crystal & space group & case & method & remark & result \\
\hline
MgCd4O5 & I-4, no. 82 & -2.25% strain along [001], no Poisson relaxation & GGA-PBEsol & - & energy difference ΔE with respect to the unstrained lattice 2.955 meV atom⁻¹; σ_uniaxial (tensile > 0) -2.791 GPa \\
Sr2MnO3 & Immm & +0.5% uniaxial strain along [010] & rigid-ion Morse (force field) & doubtful: it relaxed to a cell whose proportions differ from the given one's by over 8% & energy difference ΔE with respect to the unstrained lattice 0.174 meV atom⁻¹; σ_uniaxial (tensile > 0) 0.698 GPa \\
wurtzite BP & P63mc, no. 186 & [0001] axis strained uniaxially by -1.6% & r2SCAN meta-GGA & - & energy difference ΔE with respect to the unstrained lattice 4.736 meV atom⁻¹; σ_uniaxial (tensile > 0) -8.056 GPa \\
MgZnSSe & R3m & -1.6% biaxial strain in the (10-10) plane & DFT-LDA & - & energy difference ΔE with respect to the unstrained lattice 3.357 meV atom⁻¹; average in-plane stress (σxx + σyy)/2 (tensile > 0) -1.516 GPa \\
SnGe2 & P-3m1, no. 164 & +1% biaxial strain parallel to (0001), zero out-of-plane strain & GFN1-xTB (tight binding) & - & energy difference ΔE with respect to the unstrained lattice 2.388 meV atom⁻¹; average in-plane stress (σxx + σyy)/2 (tensile > 0) 1.357 GPa \\
Na3AuO & Pm-3m & +3% biaxial strain in the (001) plane, other dimensions held & PBEsol+D3(BJ) & - & energy difference ΔE with respect to the unstrained lattice 9.252 meV atom⁻¹; average in-plane stress (σxx + σyy)/2 (tensile > 0) 2.608 GPa \\
MgZn3S3Se & Amm2 & -1% biaxial strain in the (001) plane & DFT-LDA & - & energy difference ΔE with respect to the unstrained lattice 1.072 meV atom⁻¹; average in-plane stress (σxx + σyy)/2 (tensile > 0) -0.849 GPa \\
Sn2Pb2S2TeSe & Pm, no. 6 & [100] axis strained uniaxially by +2.4% & DFT-LDA & - & energy difference ΔE with respect to the unstrained lattice 1.235 meV atom⁻¹; σ_uniaxial (tensile > 0) 0.618 GPa \\